PET-OMat-S (machine-learned potential) run on stannite-type CZGS, Cd_{Zn}, site fraction 1/5 finished: substitution energy E_sub = 0.38 eV
LDA run on Ti2Pt2Pd (space group No. 127), V_{Ti}^0, supercell of 30 atoms finished: DOS within ~0.4 eV of EF = 0.781 states/eV per atom
HSE06 run on La3TiAl2O9 (space group Cmmm) finished: largest single-site spin moment (m_max) = 0.630 μB
LDA run on ordered In0.25Al0.75As (space group No. 156), (11-20)-oriented surface, 6.1 Å slab finished: theoretical Eg = 0.99 eV
PBEsol run on CrRu3 (space group No. 194) finished: DOS within ~0.2 eV of EF = 1.049 states/eV per atom
PBEsol run on Fr2PdBr6 (space group No. 225), V_{Br}^0, 36-atom host supercell, chemical potentials taken from the elemental phases finished: formation enthalpy = 0.98 eV
HLE17 run on Zr3As2, (001)-oriented film, with a thickness of about 10 Å finished: WF = 4.38 eV
r²SCAN+D3(BJ)-ATM run on MgVN2 (space group No. 166), (10-10)-oriented surface, 6.7 Å slab (remark: doubtful: it includes the strain energy of another functional's geometry) finished: surface energy = 2.77 J/m^2
PBEsol run on La4Pt2AuPb (space group No. 25) finished: DOS within ~0.4 eV of EF = 0.775 states/eV per atom, energy relative to the composition-weighted average of La4Au3Pb and La4Pt3Pb in their Pmm2 forms = 9.661 meV/atom
HSE06 run on Ba2CaB2S6 (space group No. 12), (100)-oriented surface, 5.0 Å slab finished: theoretical Eg = 3.35 eV
r²SCAN run on Sn8Si7C (space group No. 1), Sn_{Si}^0 (site 7 of 7), supercell of 32 atoms finished: DOS within ~0.4 eV of EF = 0.131 states/eV per atom
r²SCAN+D4 run on BaAuZn2Ga (space group No. 42) finished: DOS within ~0.4 eV of EF = 0.464 states/eV per atom